Calculations on a nearest-neighbor Al_Zr–F_i pair in m-ZrO2 (charge -1, spin 1/2, about C1 symmetry, nucleus: O with 3 Zr at 2.05 to 2.11 Å, 4.6 Å from the atom with the most spin) with hybrid DFT (HSE06) (remark: this charge is never the stable one) yield an a_iso(¹⁷O) of -4.32 MHz, a uniaxial hyperfine constant b of the oxygen-17 nucleus (A∥ = a + 2b) of -2.94 MHz, an oxygen-17 quadrupole coupling constant (QCC) of -0.83 MHz, an EFG asymmetry parameter η of 0.32, an atomic spin population (Voronoi partitioning) of 0.017 electrons and a net s-electron spin within the atom's projector augmented-wave sphere of 0.001 electrons.
Calculations on a nearest-neighbor Ga_Hf–Ta_Hf pair in ordered Hf0.5Zr0.5O2 (Pc, #7) (polar orthorhombic phase, Hf and Zr in alternate (001) planes, charge -1, spin 1/2, about C1 symmetry, nucleus: O with 1 Ta at 2.11 Å, 2 Zr at 2.13 to 2.26 Å and 1 Hf at 2.27 Å, 2.11 Å from the atom with the most spin) with r²SCAN on HSE06 geometries (remark: in a test radical the isotropic part was over 25% off the all-electron value) yield an a_iso(¹⁷O) of -2.34 MHz and a uniaxial hyperfine constant b of the oxygen-17 nucleus (A∥ = a + 2b) of -3.20 MHz.
With r²SCAN on HSE06 geometries, we obtain for Cr_Sn in rutile SnO2 (P42/mnm, #136) (charge +1, spin 1/2, about D2h symmetry, nucleus: O with 1 Cr at 1.90 Å and 2 Sn at 2.12 to 2.14 Å, 1.9 Å from the atom with the most spin, mean of 4 alike) (remark: the ground state is unsure; in a test radical the isotropic part was over 25% off the all-electron value) an a_iso(¹⁷O) of 5.16 MHz and a uniaxial hyperfine constant b of the oxygen-17 nucleus (A∥ = a + 2b) of 8.67 MHz.
With r²SCAN on HSE06 geometries, we obtain for a nearest-neighbor Ga_Al–Hf_Al pair in theta-Al2O3 (charge 0, spin 1/2, on the Al site with 4 O at a mean 1.77 Å and the Al site with 6 O at a mean 1.93 Å, about C1 symmetry, nucleus: O with 2 Al at 1.76 to 1.80 Å and 1 Ga at 1.87 Å, 3.24 Å from the atom with the most spin) (remark: this charge is never the stable one; in a test radical the isotropic part was over 25% off the all-electron value) an a_iso(¹⁷O) of -151 MHz and a uniaxial hyperfine constant b of the oxygen-17 nucleus (A∥ = a + 2b) of -16.5 MHz.
Calculations on a nearest-neighbor Ti_Hf–H_i pair in zircon-type HfSiO4 (charge 0, spin 1/2, about C1 symmetry, nucleus: O with 1 H at 0.98 Å, 1 Si at 1.69 Å, 1 Ti at 2.28 Å and 1 Hf at 2.44 Å, 2.28 Å from the atom with the most spin) with r²SCAN on HSE06 geometries (remark: in a test radical the isotropic part was over 25% off the all-electron value) yield an a_iso(¹⁷O) of 1.27 MHz and a uniaxial hyperfine constant b of the oxygen-17 nucleus (A∥ = a + 2b) of -0.60 MHz.
Calculations on Zn_Y in cubic Y2O3 (Ia-3, #206) (charge +2, spin 3/2, on the Y site with 6 O at a mean 2.28 Å, about C3 symmetry, nucleus: O with 3 Y at 2.30 to 2.39 Å, with the most spin, mean of 3 alike) with DD-PBE0 on HSE06 geometries (remark: a lower, rearranged state exists; the ground state is unsure) yield an a_iso(¹⁷O) of -13.5 MHz, a uniaxial hyperfine constant b of the oxygen-17 nucleus (A∥ = a + 2b) of -41.1 MHz, an oxygen-17 quadrupole coupling constant (QCC) of -15.8 MHz and an atomic spin population (Voronoi partitioning) of 0.854 electrons.
With r²SCAN on HSE06 geometries, we obtain for C on O's site next to interstitial K in alpha-quartz SiO2 (P3221) (charge +1, spin 1, about C1 symmetry, nucleus: O with 2 Si at 1.61 to 1.62 Å, 2.71 Å from the atom with the most spin) (remark: in a test radical the isotropic part was over 25% off the all-electron value) an a_iso(¹⁷O) of -10.2 MHz and a uniaxial hyperfine constant b of the oxygen-17 nucleus (A∥ = a + 2b) of -3.55 MHz.
With DD-PBE0 on HSE06 geometries, we obtain for Pb_Ga in beta-Ga2O3 (charge 0, spin 1/2, on the Ga site with 6 O at a mean 2.00 Å, about Cs symmetry, nucleus: O with 3 Ga at 1.87 to 2.07 Å and 1 Pb at 2.28 Å, 2.28 Å from the atom with the most spin) (remark: this charge is never the stable one) an a_iso(¹⁷O) of -57.4 MHz, a uniaxial hyperfine constant b of the oxygen-17 nucleus (A∥ = a + 2b) of -14.3 MHz, an oxygen-17 quadrupole coupling constant (QCC) of -2.63 MHz and an atomic spin population (Voronoi partitioning) of 0.085 electrons.
With hybrid DFT (HSE06), we obtain for a nearest-neighbor Y_Hf–Y_Hf pair in polar orthorhombic HfO2 (Pca21, #29) (charge -1, spin 1/2, about C1 symmetry, nucleus: O with 3 Hf at 2.05 to 2.28 Å, 2.37 Å from the atom with the most spin) (remark: this charge is never the stable one; the electron may be partly the host's own) an a_iso(¹⁷O) of -36.8 MHz, a uniaxial hyperfine constant b of the oxygen-17 nucleus (A∥ = a + 2b) of -41.7 MHz, an oxygen-17 quadrupole coupling constant (QCC) of -4.06 MHz, an EFG asymmetry parameter η of 0.52, an atomic spin population (Voronoi partitioning) of 0.251 electrons and a net s-electron spin within the atom's projector augmented-wave sphere of 0.006 electrons.
With PBEsol on HSE06 geometries, we obtain for Nb_Mg in MgO (charge +2, spin 1/2, about D4h symmetry, nucleus: O with 1 Nb at 2.09 Å and 5 Mg at 2.15 to 2.17 Å, 2.09 Å from the atom with the most spin, mean of 4 alike) an a_iso(¹⁷O) of 0.72 MHz, a uniaxial hyperfine constant b of the oxygen-17 nucleus (A∥ = a + 2b) of -8.06 MHz, an oxygen-17 quadrupole coupling constant (QCC) of 1.25 MHz and an atomic spin population (Voronoi partitioning) of 0.062 electrons.
Calculations on a nearest-neighbor Li_Al–O_N pair in AlN (charge +1, spin 1, about Cs symmetry, nucleus: O with 3 Al at 1.87 to 1.88 Å and 1 Li at 1.94 Å, part of the defect, 3.45 Å from the atom with the most spin) with PBEsol on HSE06 geometries yield an a_iso(¹⁷O) of 0.24 MHz, a uniaxial hyperfine constant b of the oxygen-17 nucleus (A∥ = a + 2b) of 0.19 MHz, an oxygen-17 quadrupole coupling constant (QCC) of 2.40 MHz and an atomic spin population (Voronoi partitioning) of 0.004 electrons.
With hybrid DFT (HSE06), we obtain for Co on Ti's site in rutile TiO2 (P42/mnm) (charge +1, spin 1, about C1 symmetry, nucleus: O with 3 Ti at 1.90 to 2.02 Å, 2.83 Å from the atom with the most spin) (remark: this charge is never the stable one) an a_iso(¹⁷O) of -1.70 MHz, a uniaxial hyperfine constant b of the oxygen-17 nucleus (A∥ = a + 2b) of -1.75 MHz, an atomic spin population (Voronoi partitioning) of 0.018 electrons, a net s-electron spin within the atom's projector augmented-wave sphere of 0.001 electrons and a PAW-sphere p spin population of the atom of 0.016 electrons.
With PBEsol on HSE06 geometries, we obtain for Re_Zn in ZnO (charge +2, spin 3/2, about Cs symmetry, nucleus: O with 1 Re at 1.92 Å and 3 Zn at 2.03 to 2.15 Å, 1.92 Å from the atom with the most spin) (remark: another electronic state than HSE06's) an a_iso(¹⁷O) of -1.80 MHz, a uniaxial hyperfine constant b of the oxygen-17 nucleus (A∥ = a + 2b) of -4.05 MHz, an oxygen-17 quadrupole coupling constant (QCC) of 2.66 MHz and an atomic spin population (Voronoi partitioning) of 0.121 electrons.
With DD-PBE0 on HSE06 geometries, we obtain for a nearest-neighbor Si_Ge–Vac_Ge pair in rutile GeO2 (charge -2, spin 1, about C1 symmetry, nucleus: O with 1 Si at 1.80 Å and 1 Ge at 1.93 Å, 4.16 Å from the atom with the most spin) an a_iso(¹⁷O) of -29.0 MHz, a uniaxial hyperfine constant b of the oxygen-17 nucleus (A∥ = a + 2b) of -65.4 MHz and an atomic spin population (Voronoi partitioning) of 0.852 electrons.
Calculations on Ni_La in A-La2O3 (charge +1, spin 2, about Cs symmetry, nucleus: O with 1 Ni at 1.86 Å and 3 La at 2.52 to 2.67 Å, 1.86 Å from the atom with the most spin, mean of 2 alike) with hybrid DFT (HSE06) (remark: a lower, rearranged state exists) yield an a_iso(¹⁷O) of -13.4 MHz, a uniaxial hyperfine constant b of the oxygen-17 nucleus (A∥ = a + 2b) of 3.95 MHz, an oxygen-17 quadrupole coupling constant (QCC) of -3.45 MHz, an EFG asymmetry parameter η of 0.49, an atomic spin population (Voronoi partitioning) of 0.274 electrons and a net s-electron spin within the atom's projector augmented-wave sphere of 0.008 electrons.
With DD-PBE0 on HSE06 geometries, we obtain for Ni on Ti's site in tetragonal SrTiO3 (I4/mcm) (charge -1, spin 1/2, about C1 symmetry, nucleus: O with 1 Ni at 1.91 Å, 1 Ti at 1.99 Å and 4 Sr at 2.62 to 2.80 Å, 1.91 Å from the atom with the most spin) (remark: some of the distortion may be the host's own) an a_iso(¹⁷O) of -12.2 MHz, a uniaxial hyperfine constant b of the oxygen-17 nucleus (A∥ = a + 2b) of 1.94 MHz, an oxygen-17 quadrupole coupling constant (QCC) of -6.29 MHz and an atomic spin population (Voronoi partitioning) of -0.020 electrons.